short-circuited TiN(111)/Hf0.5Zr0.5O2(001)/TiN(111) capacitor with a polar Pca2_1 film and Ti-terminated electrodes, 8 cation planes thick, ordered alloy, rock-salt TiN strained to fit the film, abrupt single-domain model, polarization counted from cubic fluorite, polarized from bottom to top, with one O vacancy in the outermost layer at the bottom interface, one per 79 Å², neutral cell / r²SCAN+rVV10 (remark: not checked against measurements; the film became distorted at an interface) / vacancy formation energy E_f (O2 reference at 0 K, no correction): 6.00 eV / Bader electron transfer ΔN (defect → bottom-electrode atoms): 0.77 / excess Bader electron count due to the defect, summed over the top electrode's own atoms: 0.00
(0001)-oriented wurtzite Al0.67Sc0.33N between short-circuited silicon-terminated NiSi2(111) electrodes, 8 cation planes thick, ordered alloy with zigzag chains of the rarer cation, fluorite-type NiSi2 strained to fit the film, abrupt single-domain model, polarized from bottom to top, with one N vacancy in the outermost layer at the bottom interface, one per 83 Å², neutral cell / RPBE on r²SCAN+rVV10 geometries (remark: not checked against measurements) / vacancy formation energy E_f (N2 reference at 0 K, no correction): 1.99 eV
a shorted capacitor of polar (Pca21) Hf0.5Zr0.5O2 (111) between Ru(0001) electrodes, 6 cation planes thick, ordered alloy, hcp Ru strained to fit the film, abrupt single-domain model, polarization counted from cubic fluorite, polarized from bottom to top, with one O vacancy just above cation plane 1 from the bottom (by its place in the cubic fluorite), on a site that is threefold in the bulk, one per 45 Å², neutral cell / RPBE on r²SCAN+rVV10 geometries (remark: not checked against measurements) / vacancy formation energy E_f (O2 reference at 0 K, no correction): 4.65 eV
short-circuited Ir(110)/Pca2_1-Hf0.5Zr0.5O2(001)/Ir(110) heterostructure, 8 cation planes thick, ordered alloy, fcc Ir strained to fit the film, abrupt single-domain model, polarization counted from cubic fluorite, polarized from bottom to top, with one O vacancy in the outermost layer at the top interface, one per 79 Å², neutral cell / PBEsol on r²SCAN+rVV10 geometries (remark: not checked against measurements; includes a change in the film far from the defect) / vacancy formation energy E_f (O2 reference at 0 K, no correction): 3.44 eV
short-circuited Mo(110)/Pca2_1-Hf0.5Zr0.5O2(001)/Mo(110) heterostructure, 8 cation planes thick, ordered alloy, bcc Mo strained to fit the film, abrupt single-domain model, polarization counted from cubic fluorite, polarized from bottom to top, with one O vacancy between cation planes 4 and 5 from the bottom, on a site that is fourfold in the bulk, one per 79 Å², neutral cell / RPBE on r²SCAN+rVV10 geometries (remark: not checked against measurements) / vacancy formation energy E_f (O2 reference at 0 K, no correction): 5.57 eV
a shorted capacitor of polar (Pca21) Hf0.5Zr0.5O2 (001) between RuAl(110) electrodes, 8 cation planes thick, ordered alloy, CsCl-type RuAl strained to fit the film, abrupt single-domain model, polarization counted from cubic fluorite, polarized from bottom to top, with one O vacancy in the outermost layer at the top interface, one per 79 Å², neutral cell / RPBE on r²SCAN+rVV10 geometries (remark: not checked against measurements) / vacancy formation energy E_f (O2 reference at 0 K, no correction): 3.17 eV
a shorted capacitor of polar (Pca21) Hf0.5Zr0.5O2 (001) between O-ended RuO2(100) electrodes, 8 cation planes thick, ordered alloy, rutile RuO2 strained to fit the film, abrupt single-domain model, polarization counted from cubic fluorite, polarized from bottom to top, with one O vacancy in the outermost layer at the top interface, one per 79 Å², neutral cell / RPBE on r²SCAN+rVV10 geometries (remark: not checked against measurements; an energy is sensitive to spin; the film became distorted at an interface) / vacancy formation energy E_f (O2 reference at 0 K, no correction): 2.13 eV
a shorted capacitor of polar (Pca21) Hf0.5Zr0.5O2 (111) between Rh(111) electrodes, 6 cation planes thick, ordered alloy, fcc Rh strained to fit the film, abrupt single-domain model, polarization counted from cubic fluorite, polarized from bottom to top, with one O vacancy in the outermost layer at the bottom interface, one per 45 Å², neutral cell / r²SCAN+rVV10 (remark: not checked against measurements) / vacancy formation energy E_f (O2 reference at 0 K, no correction): 3.20 eV / Bader electron transfer ΔN (defect → bottom-electrode atoms): 0.88 / excess Bader electron count due to the defect, summed over the top electrode's own atoms: 0.02
short-circuited TaN(111)/Hf0.5Zr0.5O2(001)/TaN(111) capacitor with a polar Pca2_1 film and Ta-terminated electrodes, 8 cation planes thick, ordered alloy, rock-salt TaN strained to fit the film, abrupt single-domain model, polarization counted from cubic fluorite, polarized from bottom to top, with one O vacancy in the outermost layer at the bottom interface, one per 79 Å², neutral cell / LDA on r²SCAN+rVV10 geometries (remark: not checked against measurements; an electrode reconstructed; includes a change in the film far from the defect; includes the electrode's rearranging) / vacancy formation energy E_f (O2 reference at 0 K, no correction): 5.19 eV
metal-ferroelectric-metal stack of (001)-oriented Pca2_1 Hf0.5Zr0.5O2 and Co-terminated CoSi2(001) at zero bias, 8 cation planes thick, ordered alloy, fluorite-type CoSi2 strained to fit the film, abrupt single-domain model, polarization counted from cubic fluorite, polarized from bottom to top, with one O vacancy in the outermost layer at the top interface, one per 53 Å², neutral cell / LDA on r²SCAN+rVV10 geometries (remark: not checked against measurements; the electrode is strained by up to 5.1%) / vacancy formation energy E_f (O2 reference at 0 K, no correction): 5.16 eV
Pca2_1 Hf0.5Zr0.5O2(001) ferroelectric capacitor with IrAl(110) top and bottom electrodes in short circuit, 8 cation planes thick, ordered alloy, CsCl-type IrAl strained to fit the film, abrupt single-domain model, polarization counted from cubic fluorite, polarized from bottom to top, with one O vacancy in the outermost layer at the bottom interface, one per 79 Å², neutral cell / r²SCAN+rVV10 (remark: not checked against measurements) / vacancy formation energy E_f (O2 reference at 0 K, no correction): 3.46 eV / Bader electron transfer ΔN (defect → bottom-electrode atoms): 1.17 / excess Bader electron count due to the defect, summed over the top electrode's own atoms: 0.02